Calculated properties

## 5-coordinated surface site of ScF₃ (100), top Sc atom (originally bonded to 5 F) carrying 2 CH3 (the surface has 2 F fewer), A = 1.62 nm² per surface cell
r2SCAN+rVV10 results
Bader charge of the Sc atom: 2.11 e
total ligand charge by Bader partitioning: -1.10 e
outward shift of the Sc atom: 0.28 angstrom
shortest surface bond of the Sc atom: 2.00 angstrom
residual coordination number of the Sc atom to the surface: 4

## ZnInGaO4 (space group R3m), Sc on Ga's site
DFT-r2SCAN results
Bader charge on Sc for defect charge state q = 0: 2.07 e

## β-gallium oxide, Sc substituting for Ga, 4i site, CN = 6 (O), mean d = 2.00 Å
DFT-r2SCAN results
Bader charge on Sc for defect charge state q = 0: 2.12 e